formula	system	method	remark	isotropic ²⁹Si hyperfine coupling a [MHz]	axial ²⁹Si hyperfine coupling b (A∥ = a + 2b) [MHz]
4H-SiC	complex formed by Si-site vanadium and C on the Si site, 4H polytype, charge 0, spin 1/2, on the quasi-cubic site of Si and the quasi-cubic site of Si, about C1 symmetry, nucleus: Si with 4 C at 1.87 to 1.89 Å, 3.15 Å from the atom with the most spin	PBEsol on HSE06 geometries	the isotropic part lacks core polarization	-33.5	-2.18
c-Si	Te_Si-Te_Si, charge +1, spin 1/2, about C3v symmetry, nucleus: Si with 4 Si at 2.35 to 2.36 Å, 5.73 Å from the atom with the most spin, mean of 6 alike	r2SCAN on HSE06 geometries	probably depends on the cell's size; the isotropic part lacks core polarization	-17.0	-0.35